DFT results

WC gives neutral antisite Zn on the Sn sublattice (4-fold site) in Sr<sub>2</sub>Rh<sub>4</sub>ZnSn<sub>3</sub> [P-4m2] (supercell of 30 atoms) a D(E) averaged from about 0.4 eV below to about 0.4 eV above E<sub>F</sub> of 0.459 states/eV per atom.
HSE06 gives the (100) surface of RuWO5 [Pmma] (9.6 Å film) a calculated energy band gap of 0.00 eV.
PBEsol gives a neutral In vacancy (site 1 of 2) in In<sub>2</sub>GaN<sub>3</sub> [R3] (supercell of 24 atoms) a net magnetic moment of the simulation cell (spin only) of 2.918 Bohr magnetons and a largest atomic spin magnetic moment of 0.542 Bohr magnetons.
PBEsol gives HfIrAl<sub>2</sub> [Cmcm] a Debye temperature derived from elastic moduli of 325.9 K.
HSE06 predicts that NbPd<sub>14</sub>Zn [P4/mmm] has a D(E) averaged from about 0.4 eV below to about 0.4 eV above E<sub>F</sub> of 0.626 states/eV per atom.
optB88-vdW gives HfSe2 [C2/m] a reciprocal of the direction-averaged inverse hole effective mass of 0.266 m_e.
HSE06 gives a (110)-oriented slab of TaPt (approximately 9 Å in thickness, {11-22}-oriented in the parent hexagonal frame, palladium in place of the outermost platinum) a D(E) averaged from about 0.2 eV below to about 0.2 eV above E<sub>F</sub> of 0.531 states/eV per atom.
optB86b-vdW gives a sheet of SnPtO4 [C2/m] (3 layers) a VBM depth below vacuum of 7.42 eV.
HSE06 gives P replacing Se (next to 2 Mo and 1 Zr) in a sheet of ZrMoSe<sub>4</sub> (1/24 substitution) (remark: doubtful: a missing or small moment may come from starting with too little spin, or none) a vacuum work function of 5.48 eV.
PBEsol gives the YZr<sub>2</sub>N<sub>3</sub>(001) surface [I4/mmm] (13.9 Å thick layer) a D(E) averaged from about 0.2 eV below to about 0.2 eV above E<sub>F</sub> of 0.261 states/eV per atom.
r2SCAN gives the V<sub>3</sub>Mo(110) surface [Fm-3m] (4.2 Å thick layer) a surface energy γ of 2.80 J m-2.
r2SCAN predicts that Cr substituting for Nb in ZrNbV2Ge2 [P4mm] (1 in 4) has a lattice parameter along the a axis of 3.652 Å, a c-axis lattice parameter of 7.210 Å, a mean distance between the dopant and its 5 nearest neighbours of 2.700 Å and a volumetric strain based on volume per atom of -0.145 %.